Simulation summary

reduced-density amorphous InGaZnO4 (ρ = 5.53 g cm⁻³), O atom (neighbours Ga at 1.81 Å (which has 4 O), Ga at 1.83 Å (4 O), In at 2.26 Å (3 O); 2.77 Å from the defect) at an O vacancy holding one H (charge -1; as H on metal; the missing O was bonded to 4 In; nearest metals In at 1.9 Å, In at 2.0 Å, In at 2.5 Å, In at 2.7 Å and Ga at 3.6 Å) by HSE06 on r²SCAN geometries (remark: such values missed their lab check; a learned potential made the glass; metals trap two of the electrons, and in HSE06 such forms are almost never as stable as charge +1; includes a lasting rearrangement of the glass) → C_Q (e²qQ/h) of ¹⁷O 5.93 MHz, quadrupole asymmetry parameter η 0.42